Simulation summary

Task: estimate the DFT-LDA result for Nd2CuO4-type La2PdO4 (keeping the La2CuO4 lattice).
Answer: average DOS within approximately ±0.2 eV of the Fermi level 0.476 states/eV per atom

Q: What does HSE give for Mg2PtGaO6 [R3]?
A: The calculated band-gap energy is 0.0 eV.